First-principles data

formula  space group  theory  result
beta1-InMg₃  -  r2SCAN  mean Bader charge (Mg) 1.15 e; mean Bader charge (In) -3.44 e
tetragonal Ga₄Ir₅W  P4/mmm, #123  r2SCAN  mean Bader charge (W) 1.04 e; mean Bader charge (Ir) -0.89 e; mean Bader charge (Ga) 0.86 e
monoclinic C₇H₆FNO₄  C2/c, #15  r²SCAN+rVV10  mean Bader charge (C) 0.66 e; mean Bader charge (H) 0.42 e; mean Bader charge (O) -1.24 e; mean Bader charge (N) -1.38 e; mean Bader charge (F) -0.79 e
rhombohedral Zn₄KP₃  R3̄m, #166  r2SCAN  mean Bader charge (K) 0.78 e; mean Bader charge (Zn) 0.65 e; mean Bader charge (P) -1.13 e
monoclinic Mo₂Zr₄C₃P₃  C2/c, #15  r2SCAN  mean Bader charge (Zr) 1.83 e; mean Bader charge (Mo) 1.12 e; mean Bader charge (C) -1.87 e; mean Bader charge (P) -1.32 e
monoclinic Ga₂BaGeO₆  C2/c, #15  r2SCAN  mean Bader charge (Ba) 1.65 e; mean Bader charge (Ga) 1.96 e; mean Bader charge (Ge) 2.48 e; mean Bader charge (O) -1.34 e
tetragonal La₄Te₇  P4̄2m, #111  r²SCAN+rVV10  mean Bader charge (La) 1.69 e; mean Bader charge (Te) -0.97 e
trigonal Mn₂AgTl₃Cl₉  P3̄m1, #164  r²SCAN+U+rVV10  mean Bader charge (Tl) 0.81 e; mean Bader charge (Ag) 0.77 e; mean Bader charge (Mn) 1.50 e; mean Bader charge (Cl) -0.69 e
orthorhombic CdBa₂Te₃  Pnma, #62  r²SCAN+rVV10  mean Bader charge (Ba) 1.42 e; mean Bader charge (Cd) 0.53 e; mean Bader charge (Te) -1.12 e
tetragonal Ti₃Bi₄O₁₂  I4/mmm, #139  r2SCAN  mean Bader charge (Bi) 2.00 e; mean Bader charge (Ti) 2.33 e; mean Bader charge (O) -1.25 e
PbFCl-type LaSF  -  r2SCAN  mean Bader charge (La) 2.10 e; mean Bader charge (S) -1.27 e; mean Bader charge (F) -0.83 e
orthorhombic Mn₂VO₅H  Pnma, #62  r²SCAN+U  mean Bader charge (Mn) 1.59 e; mean Bader charge (V) 2.28 e; mean Bader charge (O) -1.22 e; mean Bader charge (H) 0.62 e